Computed values

In2TeSe (space group Ima2); HSE (remark: doubtful: the cell and its end members may not have kept one structure); mixing energy relative to InTe and InSe in the I4/mcm structure 9.744 meV/atom